DFT results

With r2SCAN+rVV10, we obtain for the band of the Si-O stretch of OH bonded to Si (mixed with the motion of the slab's own bonds; 2 modes per cell) at the reacting site after the step O-MoCl4* + SiH4 → O-MoHCl3* + SiH3Cl (earlier: MoCl5 binds at O-H and loses Cl as HCl) on (101)-oriented alpha-cristobalite SiO$_2$ with 4.9 Q3 Si-OH surface sites per nm² (A$_{cell}$ = 1.6 nm²) (remark: such values missed their lab check in r2SCAN+rVV10; noisy force constants; the product may have lower forms) an intensity-weighted ⟨ν̃_harm⟩ of 959 cm-1 and a harmonic frequency with H replaced by D of 937 cm-1.
With DFT-HSE06, we obtain for silicon on the aluminum site neighboring an aluminum monovacancy in w-AlN (charge -1, spin 1/2, about C1 symmetry, nucleus: Al with 4 N at 1.86 to 1.89 Å, 1.88 Å from the atom with the most spin) (remark: the isotropic part lacks core polarization) an isotropic hyperfine parameter a for ²⁷Al of -25.9 MHz and an axial part b of the aluminum-27 hyperfine interaction (A∥ = A$_{iso}$ + 2b) of 1.35 MHz.